SnHfSi2O8 (space group Cmmm) was studied in MACE-MPA-0 (machine-learned potential), where its bulk modulus B_0 equals 233 GPa.
Li8TiGeO8 (space group Amm2) was studied in rigid-ion Morse (force field), where its min. optical phonon freq. at Γ (imag. as negative) equals 112.4 1/cm.
Within SevenNet-0 (machine-learned potential), LiNi3Cu3Sn (space group Amm2) (biaxial ε_∥ = -2.4%, (100) plane) is found to have a mean atomic volume of 12.1 A^3/atom.
YAl3In2N6 (space group P3m1) was studied in DFT (PBEsol), where its computed E_g (direct) equals 1.592 eV.
TiSi2O6 (space group C2) (-0.8% uniaxial deformation along [010]) was studied in rigid-ion Morse (force field), where its energy relative to the unstrained structure equals 0.160 meV per atom and its uniaxial tensile stress (negative in compression) equals -0.458 GPa.
Within DFT (PBE), CaPbTi2O6 (space group P4mm) (at a pressure of 7.5 GPa) (remark: doubtful) is found to have an effective mass of electrons of 0.67 m₀.
SrPbHf2O6 (space group P4/mmm) was studied in DFT (PBE), where its mean atomic volume equals 14.2 A^3/atom.
BiTeCl (space group P63mc) (+2% biaxial strain in the (0001) plane, other dimensions held) was studied in revPBE+D3(BJ), where its min. optical phonon freq. at Γ (imag. as negative) equals 22.79 1/cm.
Within rVV10, Mo4S5Se3 (space group Pm) (ordered, space group Pm, 50% unlike pairs) is found to have a computed E_g of 0.69 eV.
Within DFT (PBEsol), W3MoGe2Si6 (space group C2/m) is found to have a density of states N(E) averaged over approximately E_F ± 0.4 eV of 0.155 states/eV per atom.
Within DFT (PBEsol), an isolated sheet of InGaSSe (remark: doubtful) is found to have an electron affinity (EA) of 4.44 eV.
β-Sn3N4 (space group P63/m) was studied in DFT (PBEsol), where its min. optical phonon freq. at Γ (imag. as negative) equals 35.21 1/cm.
Within WC, TaNbN2 (space group P-6m2) (at a pressure of 3 GPa) is found to have a mean atomic volume of 10.5 A^3/atom.
Mg3Ti2O7 (space group Cmc2_1) was studied in r2SCAN meta-GGA (remark: doubtful: it includes the strain energy of another functional's geometry), where its ΔE_f equals -3.18 eV/atom.
Within DFT (PBEsol), Ru3Ir2Co (space group C2/m) is found to have a mean atomic volume of 13.1 A^3/atom.
hafnium nitride (space group F-43m) (biaxial ε_∥ = +2.4%, (001) plane) was studied in PET-MAD-S 1.6 (machine-learned potential), where its energy relative to the unstrained structure equals 12.75 meV per atom and its mean biaxial stress (tension positive) equals 5.774 GPa.